First-principles data

Si0.5Ge0.5 (100) (2×1) dimer-reconstructed surface, one H per dimer atom, with 3.3 extra O/nm², recoil ejection of SiHO from the surface, kick along the outward normal to the group SiHO as a whole with ligands that it shared with its neighbours, which has 1 Si-Ge, 1 Si-O and 1 O-Si bonds to the surface and whose Si lies 1.36 Å below the highest atom, 1.22 nm² cell at 0 K, one trajectory after a recoil of 11.79 eV by r2SCAN molecular dynamics => m(SiHO) within the atomic spheres at t = 7.86 fs 0.00 μB, m(SiHO) within the atomic spheres at t = 16.75 fs 0.00 μB, m(SiHO) within the atomic spheres at t = 28.75 fs 0.00 μB, m(SiHO) within the atomic spheres at t = 43.75 fs 0.00 μB, m(SiHO) within the atomic spheres at t = 63.25 fs 0.33 μB, m(SiHO) within the atomic spheres at t = 88.75 fs 0.41 μB